compound  symmetry  system  functional  result
NiRuSi2  P2_1  -  DFT-PBE  volume per atom 12 Å^3/atom
W3Ti2NbN6  P3m1  at 5 GPa  DFT (r2SCAN)  unit-cell parameter a 2.856 Å; c-axis length 16.88 Å; calculated density 11.47 g/cm³; average distance from each atom to its closest neighbor 2.155 Å; shortest center-to-vertex distance in the Ti coordination polyhedron 2.117 Å; longest Ti–neighbour distance in the first coordination sphere 2.120 Å